Simulation summary

Within r2SCAN, TiV2Se4 [C2/m, #12] is found to have an absolute value of the nuclear quadrupole coupling constant of vanadium of 1.55 MHz and a highest V NQR frequency of 0.324 MHz.
BaNi2Ga [R-3m] was studied in r2SCAN, where its absolute value of the nuclear quadrupole coupling constant of nickel equals 17.8 MHz, its highest Ni NQR frequency equals 8.92 MHz, its electric field gradient (EFG) V_zz at gallium nuclei equals 13.2 ×10²¹ V/m², its asymmetry parameter of the electric field gradient at Ga equals 0.00, its absolute value of the nuclear quadrupole coupling constant of gallium equals 54.4 MHz and its highest Ga NQR frequency equals 27.2 MHz.
HfPdGa2 [Pnma, #62] was studied in r2SCAN, where its absolute value of the nuclear quadrupole coupling constant of palladium equals 37.8 MHz and its highest Pd NQR frequency equals 10.5 MHz.
MgZnO2 [I-42d, #122] was studied in r2SCAN, where its absolute value of the nuclear quadrupole coupling constant of zinc equals 0.266 MHz, its highest Zn NQR frequency equals 0.080 MHz, its electric field gradient (EFG) V_zz at oxygen nuclei equals -3.58 ×10²¹ V/m², its asymmetry parameter of the electric field gradient at O equals 0.93, its absolute value of the nuclear quadrupole coupling constant of oxygen equals 2.22 MHz and its highest O NQR frequency equals 0.593 MHz.
Within r2SCAN, Pd6InGa [P4/mmm] is found to have an absolute value of the nuclear quadrupole coupling constant of gallium of 1.34 MHz and a highest Ga NQR frequency of 0.671 MHz.
Within r2SCAN+rVV10, Cs2Ni2PdS4 [Fmmm, #69] is found to have an absolute value of the nuclear quadrupole coupling constant of nickel of 47.1 MHz, a highest Ni NQR frequency of 24.3 MHz, an electric field gradient (EFG) V_zz at sulfur nuclei of 2.28 ×10²¹ V/m², an asymmetry parameter of the electric field gradient at S of 0.98, an absolute value of the nuclear quadrupole coupling constant of sulfur of 3.83 MHz and a highest S NQR frequency of 2.20 MHz.
MgNiGa6 [R-3m, #166] was studied in r2SCAN, where its absolute value of the nuclear quadrupole coupling constant of nickel equals 3.98 MHz, its highest Ni NQR frequency equals 1.99 MHz, its electric field gradient (EFG) V_zz at gallium nuclei equals -11.5 ×10²¹ V/m², its asymmetry parameter of the electric field gradient at Ga equals 0.14, its absolute value of the nuclear quadrupole coupling constant of gallium equals 47.4 MHz and its highest Ga NQR frequency equals 23.8 MHz.
Pd8Ga2Ge [C2/m, #12] was studied in r2SCAN, where its absolute value of the nuclear quadrupole coupling constant of germanium equals 8.17 MHz and its highest Ge NQR frequency equals 1.28 MHz.
Within r2SCAN, La2MgNi4Ga3 [P-4m2, #115] is found to have an absolute value of the nuclear quadrupole coupling constant of magnesium of 1.84 MHz and a highest Mg NQR frequency of 0.552 MHz.
Within r2SCAN, La3CrAl3Ge2 [P-62m, #189] is found to have an absolute value of the nuclear quadrupole coupling constant of chromium of 7.72 MHz, a highest Cr NQR frequency of 3.86 MHz, an electric field gradient (EFG) V_zz at aluminum nuclei of -2.81 ×10²¹ V/m², an asymmetry parameter of the electric field gradient at Al of 0.23, an absolute value of the nuclear quadrupole coupling constant of aluminum of 9.97 MHz and a highest Al NQR frequency of 2.96 MHz.
Nb2Mn3Ir [P63/mmc] was studied in r2SCAN, where its absolute value of the nuclear quadrupole coupling constant of manganese equals 21.2 MHz and its highest Mn NQR frequency equals 6.33 MHz.
Within r2SCAN, Sr2Au3Al4Sb [P-4m2] is found to have an absolute value of the nuclear quadrupole coupling constant of antimony of 287 MHz and a highest Sb NQR frequency of 86.0 MHz.
HfTiFe2Co2Al2 [P-4m2] was studied in r2SCAN, where its absolute value of the nuclear quadrupole coupling constant of titanium equals 0.655 MHz, its highest Ti NQR frequency equals 0.140 MHz, its electric field gradient (EFG) V_zz at iron nuclei equals -0.31 ×10²¹ V/m², its asymmetry parameter of the electric field gradient at Fe equals 0.76, its electric field gradient (EFG) V_zz at cobalt nuclei equals -0.126 ×10²¹ V/m² and its asymmetry parameter of the electric field gradient at Co equals 0.05.
MgNiAu2O6 [C2/c, #15] was studied in r2SCAN+U, where its absolute value of the nuclear quadrupole coupling constant of nickel equals 6.75 MHz and its highest Ni NQR frequency equals 3.49 MHz.
CaLaAuSe3 [P21/m] was studied in r2SCAN+rVV10, where its absolute value of the nuclear quadrupole coupling constant of lanthanum equals 5.66 MHz and its highest La NQR frequency equals 1.21 MHz.
Within r2SCAN, Sc2MgPt2 [P4/mbm, #127] is found to have an absolute value of the nuclear quadrupole coupling constant of magnesium of 10.1 MHz and a highest Mg NQR frequency of 3.03 MHz.
K2ScHCl6 [C2/m, #12] was studied in r2SCAN+rVV10, where its absolute value of the nuclear quadrupole coupling constant of scandium equals 20.8 MHz, its highest Sc NQR frequency equals 4.07 MHz, its electric field gradient (EFG) V_zz at hydrogen nuclei equals 0.52 ×10²¹ V/m², its asymmetry parameter of the electric field gradient at H equals 0.15, its absolute value of the nuclear quadrupole coupling constant of hydrogen equals 0.036 MHz and its highest H NQR frequency equals 0.028 MHz.
Within r2SCAN, LaYZn2As2O2 [P4mm, #99] is found to have an absolute value of the nuclear quadrupole coupling constant of oxygen of 0.741 MHz and a highest O NQR frequency of 0.221 MHz.
Within r2SCAN+rVV10, SrThP2 [R-3m, #166] is found to have an absolute value of the nuclear quadrupole coupling constant of thorium of 647 MHz, a highest Th NQR frequency of 194 MHz, an electric field gradient (EFG) V_zz at phosphorus nuclei of 0.58 ×10²¹ V/m² and an asymmetry parameter of the electric field gradient at P of 0.00.
Zr2TaRh [P4/mmm] was studied in r2SCAN, where its absolute value of the nuclear quadrupole coupling constant of tantalum equals 2009 MHz, its highest Ta NQR frequency equals 430 MHz, its electric field gradient (EFG) V_zz at rhodium nuclei equals -5.83 ×10²¹ V/m² and its asymmetry parameter of the electric field gradient at Rh equals 0.00.
Rb2NaTaS4 [P-1] was studied in r2SCAN+rVV10, where its absolute value of the nuclear quadrupole coupling constant of tantalum equals 482 MHz and its highest Ta NQR frequency equals 98.9 MHz.
Within r2SCAN+rVV10, Sr2ZnSbAs [Cmc21, #36] is found to have an absolute value of the nuclear quadrupole coupling constant of antimony of 130 MHz, a highest Sb NQR frequency of 36.1 MHz, an electric field gradient (EFG) V_zz at arsenic nuclei of 10.7 ×10²¹ V/m², an asymmetry parameter of the electric field gradient at As of 0.67, an absolute value of the nuclear quadrupole coupling constant of arsenic of 80.6 MHz and a highest As NQR frequency of 43.2 MHz.
Within r2SCAN+rVV10, RbNa2Sn2I7 [Imm2, #44] is found to have an absolute value of the nuclear quadrupole coupling constant of sodium of 0.194 MHz, a highest Na NQR frequency of 0.109 MHz, an electric field gradient (EFG) V_zz at tin nuclei of 1.37 ×10²¹ V/m² and an asymmetry parameter of the electric field gradient at Sn of 0.26.
Within r2SCAN+rVV10, Ca2Mn2Si2C [I4/mmm, #139] is found to have an absolute value of the nuclear quadrupole coupling constant of manganese of 52.0 MHz, a highest Mn NQR frequency of 15.3 MHz, an electric field gradient (EFG) V_zz at silicon nuclei of 0.67 ×10²¹ V/m², an asymmetry parameter of the electric field gradient at Si of 0.00, an electric field gradient (EFG) V_zz at carbon nuclei of 1.95 ×10²¹ V/m² and an asymmetry parameter of the electric field gradient at C of 0.00.